Computed values

crystal; space group; system; theory; formation energy [eV]
tetragonal Ti6CN2; P4_2/mnm; neutral N-site vacancy, μ_N at the N-rich limit; r2SCAN meta-GGA; 4.9